Computed values

At the r2SCAN+U level, Mg2Ni3O5 (Immm) (remark: without scattering by spins) shows a BTE-calculated LTC along the a axis at 300 K using r2SCAN+U of 32.10 W/(m·K), a lattice thermal conductivity along the b axis at 300 K (BTE, r2SCAN+U) of 23.24 W/(m·K), a κL along c at 300 K (r2SCAN+U, phonon BTE) of 28.35 W/(m·K), a r2SCAN+U Boltzmann-transport lattice thermal conductivity κl along the highest-κ direction at 300 K of 32.10 W/(m·K) and an orientation-averaged κph at 300 K with all elements monoisotopic (Boltzmann transport, r2SCAN with a Hubbard U correction) of 28.69 W/(m·K).